Calculated properties

- bare Cu(111), surface Cu atom (bonded to 9 Cu, and to Si of the adsorbate; level with the adsorbate-free surface's top heavy atom; Cu-Cu 2.49 to 2.58 Å, Cu-adsorbate Si 2.31 Å; one of 2 alike) beside the adsorbed product of the step SiMe3* → SiMe2* + Me* (earlier: SiMe3(NMe2) dissociates at its bond to NMe2), coverage 1.14 per nm²: r2SCAN ΔSCF on r2SCAN+rVV10 geometries (remark: its lab check passed, but had no case like this; the product may have lower forms) binding energy of the Cu 2p3/2 photoemission line (zero at the Fermi level, calibrated using one measured line) 933.06 eV, binding energy offset of the copper 2p3/2 photoemission peak from the substrate's own peak 0.26 eV, initial-state Cu 2p3/2 chemical shift referenced to the substrate signal 0.38 eV, Cu 2p3/2 final-state shift vs. the substrate line -0.12 eV